First-principles data

| compound | symmetry | case | method | atomic volume [A^3/atom] |
|---|---|---|---|---|
| CsRbNa2Ti2O6 | No. 38 | uniaxial [100] strain of +1.2% | r2SCAN+D3(BJ) | 15.2 |
| WTa2Pt | No. 123 | - | PET-OMAD-S (machine-learned potential) | 16.4 |